DFT results

DFT (r2SCAN) run on TiVW₂ intermetallic [Fm-3m, No. 225] finished: magnetic moment per atom = 0.0 μ_B/atom
r2SCAN+U run on Cs₄Mo₄TeO₃₂S₇ [P3, No. 143] (remark: the magnetic order is undecided) finished: magnetic moment per atom = 0.2 μ_B/atom
DFT (r2SCAN) run on hafnium tantalum arsenide (Hf₁₃TaAs₁₄) [P6₃, No. 173] finished: magnetic moment per atom = 0.0 μ_B/atom
r2SCANh run on Al₁₅Ga₁₆Si₂As₃₁ [R3m, No. 160] finished: magnetic moment per atom = 0.0 μ_B/atom
rev-vdW-DF2 run on bismuth scandium selenide (BiSc₄Se₃) [P4/nmm, No. 129] finished: magnetic moment per atom = 0.0 μ_B/atom
DFT (r2SCAN) run on tetragonal strontium titanate finished: magnetic moment per atom = 0.0 μ_B/atom
r2SCAN+U run on Bi₂LuO₄Cl [P4/mmm, No. 123] finished: magnetic moment per atom = 0.0 μ_B/atom
DFT (r2SCAN) run on Y3HfZn10 [Immm] finished: magnetic moment per atom = 0.0 μ_B/atom
DFT (r2SCAN) run on RaCoAl₄ intermetallic [Pmma, No. 51] finished: magnetic moment per atom = 0.0 μ_B/atom
DFT (r2SCAN) run on ScTi2N3 [C2/m] finished: magnetic moment per atom = 0.0 μ_B/atom
DFT (r2SCAN) run on iron ruthenium silicide (Fe₃Ru₂Si₃) [P6₃/mcm, No. 193] finished: magnetic moment per atom = 0.0 μ_B/atom
DFT (r2SCAN) run on yttrium hafnium sulfide (Y₂HfS₅) [Pbam, No. 55] finished: magnetic moment per atom = 0.0 μ_B/atom
DFT (r2SCAN) run on hafnium zinc nitride (Hf₂Zn₂N) [P-3m1, No. 164] finished: magnetic moment per atom = 0.0 μ_B/atom
DFT (r2SCAN) run on LaMg₂Ru intermetallic [Cmcm, No. 63] finished: magnetic moment per atom = 0.0 μ_B/atom
DFT (r2SCAN) run on Ti₃N₄ (titanium(IV) nitride) [C2/m, No. 12] finished: magnetic moment per atom = 0.0 μ_B/atom
DFT (r2SCAN) run on Ni₂In₂Sn intermetallic [P3m1, No. 156] finished: magnetic moment per atom = 0.0 μ_B/atom